compound & symmetry & system & theory & result \\
\hline
NiPdSi$_{2}$ (110) surface & Pmm2, orthorhombic & 6.8 Å film & r2SCAN meta-GGA & avg. NN distance r$_{NN}$ 2.351 Å; film thickness measured between the outermost atomic centers 4.705 Å; shortest interatomic distance d$_{min}$ 2.305 Å \\
rock-salt PbSe & Fm-3m & (110) surface, 11.0 Å film & DFT (PBE) & avg. NN distance r$_{NN}$ 2.982 Å; film thickness measured between the outermost atomic centers 8.645 Å; shortest interatomic distance d$_{min}$ 2.935 Å \\
Cs$_{6}$O$_{2}$ICl (11$\bar{2}$0) surface & P$\bar{6}$m2, hexagonal & 16.2 Å film & DFT (PBE) & avg. NN distance r$_{NN}$ 3.007 Å; film thickness measured between the outermost atomic centers 15.74 Å; shortest interatomic distance d$_{min}$ 2.743 Å \\
NiCoPtAl3 & P4mm & (110) surface, 6.1 Å film & DFT (PBE) & avg. NN distance r$_{NN}$ 2.495 Å; film thickness measured between the outermost atomic centers 4.322 Å; shortest interatomic distance d$_{min}$ 2.411 Å \\
CoAs$_{2}$ (010) surface & P2$_{1}$/c, monoclinic & 11.6 Å film & DFT (PBEsol) & avg. NN distance r$_{NN}$ 2.275 Å; film thickness measured between the outermost atomic centers 10.37 Å; shortest interatomic distance d$_{min}$ 2.197 Å \\
rutile TiO$_{2}$ (101) surface & P4$_{2}$/mnm, tetragonal & 12.5 Å film & DFT (PBE) & avg. NN distance r$_{NN}$ 1.876 Å; film thickness measured between the outermost atomic centers 11.43 Å; shortest interatomic distance d$_{min}$ 1.806 Å \\
MoTi$_{3}$N$_{2}$ (010) surface & Imm2, orthorhombic & 8.3 Å film & r2SCAN meta-GGA & avg. NN distance r$_{NN}$ 2.021 Å; film thickness measured between the outermost atomic centers 6.507 Å; shortest interatomic distance d$_{min}$ 1.958 Å \\
Cu$_{5}$Pt (010) surface & Cmmm, orthorhombic & 10.8 Å film & r2SCAN meta-GGA & avg. NN distance r$_{NN}$ 2.541 Å; film thickness measured between the outermost atomic centers 8.956 Å; shortest interatomic distance d$_{min}$ 2.509 Å \\
La2PtAuAl6 & Cm & (010) surface, 8.7 Å film & DFT (PBEsol) & avg. NN distance r$_{NN}$ 2.636 Å; film thickness measured between the outermost atomic centers 6.803 Å; shortest interatomic distance d$_{min}$ 2.439 Å \\
3R-RhAgO$_{2}$ (11$\bar{2}$0) surface & - & 6.2 Å film & DFT (PBE) & avg. NN distance r$_{NN}$ 2.034 Å; film thickness measured between the outermost atomic centers 4.495 Å; shortest interatomic distance d$_{min}$ 1.995 Å \\
GaInSe$_{2}$ & P6$_{3}$mc, hexagonal & sheet, 3 layers & PBE+D3(BJ) & avg. NN distance r$_{NN}$ 2.570 Å; thickness d from the bottommost to the topmost atom 21.50 Å; mean layer spacing 8.191 Å \\
MoSi$_{3}$C$_{4}$ (11$\bar{2}$0) surface & P3m1, trigonal & 6.2 Å film & DFT (PBE) & avg. NN distance r$_{NN}$ 1.837 Å; film thickness measured between the outermost atomic centers 4.984 Å; shortest interatomic distance d$_{min}$ 1.763 Å \\
Nb$_{2}$AsP (100) surface & Imm2, orthorhombic & 6.7 Å film & DFT-LDA & avg. NN distance r$_{NN}$ 2.452 Å; film thickness measured between the outermost atomic centers 5.200 Å; shortest interatomic distance d$_{min}$ 2.354 Å \\
AlN (110) surface & Fm$\bar{3}$m, cubic & 4.3 Å film & DFT (PBEsol) & avg. NN distance r$_{NN}$ 1.985 Å; film thickness measured between the outermost atomic centers 2.796 Å; shortest interatomic distance d$_{min}$ 1.970 Å \\
ZnSnSb2 & I-42d & (110) surface, 4.4 Å film & DFT (PBEsol) & avg. NN distance r$_{NN}$ 2.655 Å; film thickness measured between the outermost atomic centers 2.994 Å; shortest interatomic distance d$_{min}$ 2.590 Å \\
AlBN$_{2}$ (11$\bar{2}$0) surface & P3m1, trigonal & 7.1 Å film & r2SCAN meta-GGA & avg. NN distance r$_{NN}$ 1.589 Å; film thickness measured between the outermost atomic centers 5.971 Å; shortest interatomic distance d$_{min}$ 1.433 Å \\
ReMo$_{2}$ (100) surface & Fmmm, orthorhombic & 4.7 Å film & DFT (PBEsol) & avg. NN distance r$_{NN}$ 2.544 Å; film thickness measured between the outermost atomic centers 2.930 Å; shortest interatomic distance d$_{min}$ 2.490 Å \\
rocksalt RbCl (001) surface & - & 19.6 Å film & DFT (PBEsol) & avg. NN distance r$_{NN}$ 3.256 Å; film thickness measured between the outermost atomic centers 16.35 Å; shortest interatomic distance d$_{min}$ 3.239 Å \\
ZrHfO$_{4}$ (010) surface & Pc, monoclinic & 15.1 Å film & DFT (PBEsol) & avg. NN distance r$_{NN}$ 2.058 Å; film thickness measured between the outermost atomic centers 14.29 Å; shortest interatomic distance d$_{min}$ 1.959 Å \\
CoB & - & (010) film, about 11 Å thick, with C for the outermost B & DFT (PBEsol) & avg. NN distance r$_{NN}$ 1.924 Å; thickness d from the bottommost to the topmost atom 8.934 Å; nearest-neighbour separation between a substitutional atom and the host film 1.811 Å \\
AlIn$_{2}$AsSb$_{2}$ (11$\bar{2}$0) surface & P3m1, trigonal & 6.7 Å film & DFT (PBE) & avg. NN distance r$_{NN}$ 2.686 Å; film thickness measured between the outermost atomic centers 5.305 Å; shortest interatomic distance d$_{min}$ 2.497 Å \\
GeSiCSn (11$\bar{2}$0) surface & R3m, rhombohedral & 9.4 Å film & DFT (PBE) & avg. NN distance r$_{NN}$ 2.070 Å; film thickness measured between the outermost atomic centers 8.642 Å; shortest interatomic distance d$_{min}$ 1.772 Å \\
2H-Ag (11$\bar{2}$0) surface & - & 8.6 Å film & DFT (PBEsol) & avg. NN distance r$_{NN}$ 2.773 Å; film thickness measured between the outermost atomic centers 6.954 Å; shortest interatomic distance d$_{min}$ 2.768 Å \\
SnO$_{2}$ (0001) surface & P3$_{2}$21, trigonal & 10.4 Å film & DFT (PBEsol) & avg. NN distance r$_{NN}$ 1.946 Å; film thickness measured between the outermost atomic centers 8.211 Å; shortest interatomic distance d$_{min}$ 1.923 Å \\
Ag$_{2}$Li (001) surface & P2/m, monoclinic & 20.7 Å film & DFT (PBEsol) & avg. NN distance r$_{NN}$ 2.759 Å; film thickness measured between the outermost atomic centers 18.61 Å; shortest interatomic distance d$_{min}$ 2.719 Å \\
TiZrSi$_{4}$ (110) surface & F222, orthorhombic & 6.4 Å film & DFT (PBE) & avg. NN distance r$_{NN}$ 2.505 Å; film thickness measured between the outermost atomic centers 5.720 Å; shortest interatomic distance d$_{min}$ 2.433 Å \\
tetragonal WSi2 & I4/mmm & (110) surface, 4.5 Å film & DFT (PBEsol) & avg. NN distance r$_{NN}$ 2.533 Å; film thickness measured between the outermost atomic centers 2.435 Å; shortest interatomic distance d$_{min}$ 2.533 Å \\
Y$_{2}$TeO$_{6}$ (10$\bar{1}$1) surface & R$\bar{3}$, rhombohedral & 9.8 Å film & DFT (PBEsol) & avg. NN distance r$_{NN}$ 1.967 Å; film thickness measured between the outermost atomic centers 8.318 Å; shortest interatomic distance d$_{min}$ 1.882 Å \\
PtTe$_{2}$ (11$\bar{2}$0) surface & P$\bar{3}$m1, trigonal & 10.1 Å film & DFT-LDA & avg. NN distance r$_{NN}$ 2.581 Å; film thickness measured between the outermost atomic centers 7.883 Å; shortest interatomic distance d$_{min}$ 2.562 Å \\
Ge$_{2}$SSe & Pmc2$_{1}$, orthorhombic & sheet, 2 layers & rev-vdW-DF2 & avg. NN distance r$_{NN}$ 2.484 Å; thickness d from the bottommost to the topmost atom 8.079 Å; mean layer spacing 5.404 Å \\
InGa$_{2}$AsSb$_{2}$ (11$\bar{2}$0) surface & P3m1, trigonal & 4.3 Å film & DFT (PBEsol) & avg. NN distance r$_{NN}$ 2.547 Å; film thickness measured between the outermost atomic centers 3.183 Å; shortest interatomic distance d$_{min}$ 2.403 Å \\
Si$_{2}$C (100) surface & Imm2, orthorhombic & 4.8 Å film & DFT (PBE) & avg. NN distance r$_{NN}$ 1.941 Å; film thickness measured between the outermost atomic centers 4.282 Å; shortest interatomic distance d$_{min}$ 1.814 Å \\